DFT results

Calculations on an MFM capacitor at V = 0 (film: Pca21 Hf0.5Zr0.5O2 (001), both electrodes: W (110)) (film 8 cation planes thick, ordered alloying, bcc W at the film's in-plane lattice constant, sharp monodomain, cubic fluorite reference for P, Nb monolayer substituting the top electrode's film-side first plane) with r2SCAN+rVV10 (remark: not checked against measurements) yield a difference between the polarities in the two interfaces' mean electron barrier (polarized up minus down) of -0.26 eV, an energy difference between the polarities (polarized up minus down) of 0.72 J/m² and a voltage on the top electrode that makes both polarities equally stable (to first order) of -0.62 V.

With DD-PBE0 on HSE06 geometries, we obtain for substitutional Be on the Ga site (Be(Ga)) in wurtzite GaN (P63mc, #186) (charge 0, spin 1/2, about C3v symmetry, nucleus: N with 4 Ga at 1.95 Å, 2.99 Å from the atom with the most spin, mean of 3 alike) an isotropic ¹⁴N hyperfine coupling a of 3.69 MHz, an axial ¹⁴N hyperfine coupling b (A∥ = a + 2b) of 2.66 MHz, a quadrupole coupling eQVzz/h of ¹⁴N of 0.23 MHz and a net spin on the atom (in its Voronoi cell) of 0.046 electrons.

With ωB97M-V/SMD//B3LYP-D4, we obtain for the wet-etch step cleaving the Ge-H bond of GeH(SiH3)2-H (SiGe cluster model) with OH⁻ and N(CH3)4⁺ in water (3 additional explicit water molecules, 1 M preassociated etchant, direct pathway without adduct formation) (remark: this method missed its lab check) an electronic energy of the reactant complex relative to the separated reactants of -29.6 kJ/mol, an electronic energy of the intermediate relative to the separated reactants (with the bond broken and a new group on the center) of 55.2 kJ/mol, an electronic energy of the second transition state relative to the separated reactants (H transfer) of 72.8 kJ/mol and an electronic energy of the product complex relative to the separated reactants of -10.7 kJ/mol.

With RPBE//rev-vdW-DF2, we obtain for HCO adsorbed on CO-precovered Mo(110) with 7.1 CO per nm² (A = 1.12 nm²) (remark: the same calculation in rev-vdW-DF2 missed its lab check on clean surfaces; the layer rearranges into a higher form than its reference, and a lower one may exist) a formation energy (against CH4(g), H2O(g) and H2(g)) of 1.76 eV and a change in adsorption energy from the clean surface (positive if weaker) of 0.80 eV.